DFT results

Compound, Space group, Functional, Product of resistivity and electron mean free path along the least favourable axis [×10⁻¹⁶ Ω m²]
Ca3Pd4Ge2, "C2/m, #12", r2SCAN, 86.7
Ba4AgP, "P4/mmm, #123", r2SCAN, 64.0
BaCa4, "R-3m, #166", r2SCAN, 57.6
Sr4Cu3Ga, "Pmm2, #25", r2SCAN, 53.3